First-principles data

crystal  system  theory  remark  result
low-cristobalite SiO<sub>2</sub>(101) carrying 4.9 single (Q³) SiOH groups per 100 Å²  reaction O-SnBr3* + H2O → O-SnBr2(OH)* + HBr (co-reactant's ligand exchange; following O-H* + SnBr4 → O-SnBr3* + HBr; the grafted Sn is bonded to one O of the surface), 1.63 nm² surface cell  transition-state theory on RPBE//r²SCAN+rVV10  r2SCAN+rVV10 missed its lab check on barriers  log10 of the rate constant (s⁻¹) for reaction from the adsorbed state at 300 °C 4.1; log10 of the rate constant (s⁻¹) for reaction from the adsorbed state at 400 °C 5.3
hydroxylated α-Al<sub>2</sub>O<sub>3</sub>(0001) (15.3 bridging OH nm⁻²)  reaction O-H* + SnMe(NMe2)3 → O-SnMe(NMe2)2* + HNMe2 (first ligand exchange), 1.37 nm² surface cell  transition-state theory on rev-vdW-DF2//r²SCAN+rVV10  r2SCAN+rVV10 missed its lab check on barriers  log10 of the rate constant (s⁻¹) for reaction from the adsorbed state at 100 °C 4.8; log10 of the rate constant (s⁻¹) for reaction from the adsorbed state at 200 °C 6.5; log10 of the rate constant (s⁻¹) for reaction from the adsorbed state at 300 °C 7.7; log10 of the rate constant (s⁻¹) for reaction from the adsorbed state at 400 °C 8.4
hydroxylated m-HfO<sub>2</sub>(-111) surface with 2.3 nm⁻² terminal and 2.3 nm⁻² bridging OH  reaction O-H* + SiI4 → O-SiI3* + HI (first ligand exchange), 1.31 nm² surface cell  transition-state theory on RPBE//r²SCAN+rVV10  r2SCAN+rVV10 missed its lab check on barriers; a higher saddle may lie on the way; the reference surface relaxed to a lower form; the saddle may be that of another motion; the surface rearranged as it relaxed  log k (k in s⁻¹) for crossing the barrier from an intermediate, 100 °C 9.2; log k (k in s⁻¹) for crossing the barrier from an intermediate, 200 °C 10.0; log k (k in s⁻¹) for crossing the barrier from an intermediate, 300 °C 10.6; log k (k in s⁻¹) for crossing the barrier from an intermediate, 400 °C 11.0
OH-terminated β-Ga<sub>2</sub>O<sub>3</sub>(010) with 5.8 terminal OH/nm² plus 5.8 bridging OH/nm²  reaction O-H* + ZrCp(NMe2)3 → O-Zr(C5H5)(NMe2)2* + HNMe2 (first ligand exchange), surface cell area 1.37 nm²  transition-state theory on rev-vdW-DF2//r²SCAN+rVV10  r2SCAN+rVV10 missed its lab check on barriers; a barrierless path may exist; a lower path may exist  log10 of the rate constant in s⁻¹ from the adsorbed state at 100 °C 9.2; log10 of the rate constant in s⁻¹ from the adsorbed state at 200 °C 9.7; log10 of the rate constant in s⁻¹ from the adsorbed state at 300 °C 10.1; log10 of the rate constant in s⁻¹ from the adsorbed state at 400 °C 10.3
otherwise clean AlAs(110)  reaction AsH2C(CH3)3(g) + CH3* → AsHC(CH3)3* + CH4(g) (exchange with a surface group; the molecule's H atom bonds to the surface group's C atom, and the rest of the molecule stays on the surface) at a surface Al atom, a neighbouring As bears H, 1.36 nm² cell  transition-state theory on RPBE//r²SCAN+rVV10  not checked against measurements  log10 of the rate constant in s⁻¹ from the adsorbed state at 400 °C 4.4; log10 of the rate constant in s⁻¹ from the adsorbed state at 550 °C 5.9; log10 of the rate constant in s⁻¹ from the adsorbed state at 700 °C 6.9
clean InAs(001)-β2(2×4)  reaction GaCl3(g) → GaCl2* + Cl* (dissociative adsorption; GaCl2 goes to the As atom and Cl to the In atom) at a threefold atom at the trench's edge and the dimer atom that it bears (bare In and bare As), 2.96 nm² cell  transition-state theory on r²SCAN+rVV10  this method missed its lab check on barriers; a lower path may exist  log10 of the rate constant in s⁻¹ from the adsorbed state at 400 °C 8.0; log10 of the rate constant in s⁻¹ from the adsorbed state at 550 °C 8.9; log10 of the rate constant in s⁻¹ from the adsorbed state at 700 °C 9.5
otherwise clean Si0.5Ge0.5(001)-2×1, strained to the lattice of Si (−2.0%)  reaction SiH2CH3* → SiH2* + CH3* (decomposition of an adsorbed fragment; the group's CH3 moves to a surface Si atom that is two bonds from its site, and its Si atom bonds to a surface Ge atom that is two bonds from its site) at the two atoms of one dimer (Si-SiH2CH3 and Si-H), 2.36 nm² cell  transition-state theory on r²SCAN+rVV10  this method missed its lab check on barriers; a lower path may exist; a state with two lone dangling bonds may have a lower, spin-polarized form; may be too high, as neighbouring dimers tilt alike at a saddle; one random arrangement of the alloy; the reference surface relaxed to a lower form  common logarithm of the reaction rate constant over the barrier (s⁻¹) at T = 400 °C 3.0; common logarithm of the reaction rate constant over the barrier (s⁻¹) at T = 600 °C 5.0; common logarithm of the reaction rate constant over the barrier (s⁻¹) at T = 800 °C 6.4; common logarithm of the reaction rate constant over the barrier (s⁻¹) at T = 1000 °C 7.3
Si(100)-(2×1), with one H on each dimer atom  reaction Si-H* + Ta(NtBu)(NEt2)3 → Si-Ta(NtBu)(NEt2)2* + HNEt2 (ligand exchange on a hydrogen-ended surface), 1.18 nm² cell  transition-state theory on r²SCAN+rVV10  not checked against measurements; crowded by its periodic images; the products lie above the transition state  log10 of the rate constant (s⁻¹) for reaction from the adsorbed state at 100 °C 3.0; log10 of the rate constant (s⁻¹) for reaction from the adsorbed state at 200 °C 5.1; log10 of the rate constant (s⁻¹) for reaction from the adsorbed state at 300 °C 6.5; log10 of the rate constant (s⁻¹) for reaction from the adsorbed state at 400 °C 7.4
otherwise bare GaP(110) surface  reaction SH* → S* + H* (decomposition of an adsorbed fragment; the group's H moves to a surface P atom that is three or more bonds from its site, and its S atom bonds to a surface Ga atom that is two bonds from its site) at two bonded surface atoms (Ga-SH and P-H), 1.25 nm² surface cell  transition-state theory on r²SCAN+rVV10  this method missed its lab check on barriers  log₁₀ k from the initial state at 400 °C, with k in s⁻¹ 6.5; log₁₀ k from the initial state at 550 °C, with k in s⁻¹ 7.5; log₁₀ k from the initial state at 700 °C, with k in s⁻¹ 8.1
adsorbate-free Al(111)  reaction OMe* → H2C=O* + H* (ligand's decomposition on a metal; following MeOH → OMe* + H), surface cell area 1.10 nm²  transition-state theory on r²SCAN+rVV10  -  common logarithm of the reaction rate constant over the barrier (s⁻¹) at T = 100 °C -10.9; common logarithm of the reaction rate constant over the barrier (s⁻¹) at T = 200 °C -6.0; common logarithm of the reaction rate constant over the barrier (s⁻¹) at T = 300 °C -2.7; common logarithm of the reaction rate constant over the barrier (s⁻¹) at T = 400 °C -0.5
hydroxylated hexagonal La<sub>2</sub>O<sub>3</sub>(0001) with a surface OH concentration of 10.0 × 10¹⁴ cm⁻²  reaction O-La(C5H5)2* + H2O → O-La(C5H5)(OH)* + CpH (co-reactant's ligand exchange; following O-H* + LaCp3 → O-La(C5H5)2* + CpH; the grafted La is bonded to one O and two OH of the surface), surface cell area 1.20 nm²  transition-state theory on r²SCAN+rVV10  this method missed its lab check on barriers; the barrier may be largely the molecule's release from another site; the products lie above the transition state; the reference surface relaxed to a lower form; the surface rearranged as it relaxed  log10 of the rate constant in s⁻¹ from the adsorbed state at 400 °C 7.5
hydroxylated cubic bixbyite In<sub>2</sub>O<sub>3</sub>(111) with 3.4 bridging OH groups per nm²  reaction (O)2InMe* + H2O → (O)2In(OH)* + CH4 (co-reactant's ligand exchange; following O-H* + InMe3 → O-InMe2* + CH4 and then O-H* + O-InMe2* → (O)2InMe* + CH4; the grafted In is bonded to three O of the surface), surface cell area 1.78 nm²  transition-state theory on HSE06-D3(BJ)//r²SCAN+rVV10  r2SCAN+rVV10 missed its lab check on barriers; the barrier may be largely the molecule's release from another site  log10 of the rate constant in s⁻¹ from the adsorbed state at 400 °C -0.3
bare zinc-blende ZnS(110)  etch step ClF3(g) → ClF2 (on 1 S and 1 Zn) + F (on 1 Zn) (ClF3 breaking its Cl-F bond), 1.22 nm² cell  transition-state theory on RPBE//r²SCAN+rVV10  not checked against measurements; a barrierless path may exist  log10 of the rate constant (s⁻¹) from the adsorbed state at 25 °C 8.1; log10 of the rate constant (s⁻¹) from the adsorbed state at 250 °C 9.9; log10 of the rate constant (s⁻¹) from the adsorbed state at 600 °C 10.9
H-terminated AlN(0001) apart from the reaction site  reaction OH* + H* → H2O(g) (recombinative desorption) at two neighbouring top atoms (Al-OH and Al-H), θ_H = 0.75 ML, cell area 1.00 nm²  transition-state theory on HSE06-D3(BJ)//r²SCAN+rVV10  r2SCAN+rVV10 missed its lab check on barriers; a higher saddle may lie on the way; the products lie above the transition state  common logarithm of the reaction rate constant over the barrier (s⁻¹) at T = 1100 °C 4.7; common logarithm of the reaction rate constant over the barrier (s⁻¹) at T = 1350 °C 5.9; common logarithm of the reaction rate constant over the barrier (s⁻¹) at T = 1600 °C 6.9
otherwise H-covered diamond(111)  reaction PH2* → PH* + H* (decomposition of an adsorbed fragment; the group's H moves to a surface C atom that is two bonds from its site) at two neighbouring top atoms (C-PH2 and bare C), 0.88 nm² cell  transition-state theory on RPBE//r²SCAN+rVV10  r2SCAN+rVV10 missed its lab check on barriers  decadic logarithm of the unimolecular rate constant in s⁻¹ for barrier crossing at 700 °C 11.7; decadic logarithm of the unimolecular rate constant in s⁻¹ for barrier crossing at 900 °C 11.9; decadic logarithm of the unimolecular rate constant in s⁻¹ for barrier crossing at 1100 °C 12.0
otherwise clean Ge(001)-2×1  reaction F* + H* → HF(g) (recombinative desorption) at the two atoms of one dimer (Ge-F and Sn-H), 2.56 nm² cell  transition-state theory on HSE06-D3(BJ)//r²SCAN+rVV10  r2SCAN+rVV10 missed its lab check on barriers  common logarithm of the reaction rate constant over the barrier (s⁻¹) at T = 300 °C -1.5; common logarithm of the reaction rate constant over the barrier (s⁻¹) at T = 400 °C 0.7; common logarithm of the reaction rate constant over the barrier (s⁻¹) at T = 500 °C 2.3
fluorinated w-ZnO(10-10) (11.9 F/nm²)  ligand transfer F* + HfCl4 → Cl* + HfFCl3, which hands Cl to a top Zn atom (originally bonded to 4 F and 1 O), surface unit cell of 1.34 nm²  transition-state theory on RPBE//r²SCAN+rVV10  r2SCAN+rVV10 missed its lab check on barriers; a higher saddle may lie on the way; the products lie above the transition state; the saddle may be that of another motion; the surface is metastable, as it has a lower form  log10 of the rate constant (s⁻¹) from the adsorbed state at 150 °C 8.3; log10 of the rate constant (s⁻¹) from the adsorbed state at 250 °C 9.2; log10 of the rate constant (s⁻¹) from the adsorbed state at 350 °C 9.8
β-Si<sub>3</sub>N<sub>4</sub>(0001) at surface densities of 6.0 F nm⁻² and 6.0 NH nm⁻²  etch step (*N)2(*NH)SiF + HF(g) + HF(g) → (*N)(*NH)SiF2 + *NH + HF(g) (HF breaking the Si-N back bond (to *N), with a second HF as the proton's relay), 1.50 nm² supercell  transition-state theory on HSE06-D3(BJ)//r²SCAN+rVV10 with a CCSD(T) cluster correction  r2SCAN+rVV10 missed its lab check on barriers; the saddle may be that of another motion; this method's largest rise lies between other states  log10 of the rate constant in s⁻¹ for reaction from the adsorbed state at 25 °C -5.8; log10 of the rate constant in s⁻¹ for reaction from the adsorbed state at 250 °C 1.6; log10 of the rate constant in s⁻¹ for reaction from the adsorbed state at 600 °C 5.5
unpassivated Ge(100) p(2×2) surface with buckled dimers  reaction InMe2* → InMe* + Me* (further dissociation; following InMe3 → InMe2* + Me*; the grafted In is bonded to two Ge of the surface), surface cell area 1.28 nm²  transition-state theory on rev-vdW-DF2//r²SCAN+rVV10  not checked against measurements  common logarithm of the reaction rate constant over the barrier (s⁻¹) at T = 100 °C 8.3; common logarithm of the reaction rate constant over the barrier (s⁻¹) at T = 200 °C 9.3; common logarithm of the reaction rate constant over the barrier (s⁻¹) at T = 300 °C 9.9; common logarithm of the reaction rate constant over the barrier (s⁻¹) at T = 400 °C 10.3
GaN(0001), with OH on three in four of the top Ga atoms and H2O on the rest  etch step *Ga + *OH + HCl(g) + H2O(g) → *Ga-Cl + H2O(g) + H2O(g) (HCl turning OH into H2O, with H2O as the proton's relay), 1.05 nm² cell  transition-state theory on ωB97M-V//r²SCAN+rVV10  not checked against measurements; a barrierless path may exist; the polar slab has an unscreened field; the products lie above the transition state; the saddle may be that of another motion; the surface is metastable, as it has a lower form  log10 of the first-order rate constant in s⁻¹ for barrier crossing from an intermediate at 25 °C 3.6; log10 of the first-order rate constant in s⁻¹ for barrier crossing from an intermediate at 250 °C 7.8; log10 of the first-order rate constant in s⁻¹ for barrier crossing from an intermediate at 600 °C 10.0
(01-12) InF<sub>3</sub>  ligand transfer F* + HBr → Br* + HF, which hands Br to a top In atom (originally bonded to 6 F), surface unit cell of 1.17 nm²  transition-state theory on r²SCAN+rVV10  this method missed its lab check on barriers  log10 of the rate constant (s⁻¹) from the adsorbed state at 150 °C 11.2; log10 of the rate constant (s⁻¹) from the adsorbed state at 250 °C 11.4; log10 of the rate constant (s⁻¹) from the adsorbed state at 350 °C 11.6
adsorbate-free Co(0001)  reaction BH3 → BH2* + H* (dissociative adsorption), surface cell area 0.84 nm²  transition-state theory on RPBE//r²SCAN+rVV10  r2SCAN+rVV10 missed its lab check on barriers  log10 of the rate constant in s⁻¹ from the adsorbed state at 100 °C 11.0; log10 of the rate constant in s⁻¹ from the adsorbed state at 200 °C 11.6; log10 of the rate constant in s⁻¹ from the adsorbed state at 300 °C 11.9; log10 of the rate constant in s⁻¹ from the adsorbed state at 400 °C 12.2
fluorinated bixbyite Y<sub>2</sub>O<sub>3</sub>(111), with 9.3 F per nm²  etch step *YF3 + *O + HF(g) + HF(g) → *YF3-F + *O-H + HF(g) (HF splitting its H-F bond over YF3 and O, with a second HF as the proton's relay), 1.94 nm² supercell  transition-state theory on rev-vdW-DF2//r²SCAN+rVV10  not checked against measurements; the products lie above the transition state; the surface has many forms, and lower ones may exist  log10 of the rate constant in s⁻¹ for reaction from the adsorbed state at 25 °C -3.6; log10 of the rate constant in s⁻¹ for reaction from the adsorbed state at 250 °C 3.6; log10 of the rate constant in s⁻¹ for reaction from the adsorbed state at 600 °C 7.5
otherwise H-covered InN(0001)  reaction OH* + H* → H2O(g) (recombinative desorption) at two neighbouring top atoms (In-OH and In-H), H on three top atoms in four, 1.30 nm² cell  transition-state theory on rev-vdW-DF2//r²SCAN+rVV10  r2SCAN+rVV10 missed its lab check on barriers; the surface rearranged as it relaxed  common logarithm of the reaction rate constant over the barrier (s⁻¹) at T = 400 °C 6.3; common logarithm of the reaction rate constant over the barrier (s⁻¹) at T = 550 °C 7.6; common logarithm of the reaction rate constant over the barrier (s⁻¹) at T = 700 °C 8.6
clean rutile SnO<sub>2</sub>(110) surface  ligand transfer O* + COCl2 → O-COCl* + Cl*, which hands Cl to a top Sn atom (originally bonded to 5 O), surface unit cell of 1.29 nm²  transition-state theory on HSE06-D3(BJ)//r²SCAN+rVV10  not checked against measurements; sensitive to the slab's thickness  log₁₀ k at 150 °C (k in s⁻¹, from the initial state) 9.6; log₁₀ k at 250 °C (k in s⁻¹, from the initial state) 10.0; log₁₀ k at 350 °C (k in s⁻¹, from the initial state) 10.3
Ni(111) at a terrace loading of 1.2 Cl/nm²  etch step *NiCl + *Cl → NiCl2(g) (the Ni is an adatom, and takes Cl from the terrace), surface unit cell of 0.83 nm²  transition-state theory on r²SCAN+rVV10  not checked against measurements; a higher saddle may lie on the way; the products lie above the transition state  log10(k [s⁻¹]) of the activated step at 25 °C 9.8; log10(k [s⁻¹]) of the activated step at 250 °C 11.1; log10(k [s⁻¹]) of the activated step at 600 °C 11.8
bare monoclinic WO3(001)  etch step *OH + *OH → *O + H2O(g) (H2O forming from OH and a neighbouring OH; once the site has reacted with 2 HBr), 1.08 nm² cell  transition-state theory on r²SCAN+rVV10  not checked against measurements; the initial surface may have a lower form  log10(k [s⁻¹]) of the activated step at 25 °C -1.0; log10(k [s⁻¹]) of the activated step at 250 °C 5.1; log10(k [s⁻¹]) of the activated step at 600 °C 8.4